| Formula | Space group | Functional | Remark | Result |
|---|---|---|---|---|
| tetragonal MgPdSe2(100) surface | P42/mmc, tetragonal | r²SCAN | may be polar | surface energy γ 0.56 J/m² |
| GaVSiO5 | Pnma | r²SCAN | - | E_f -2.60 eV/atom |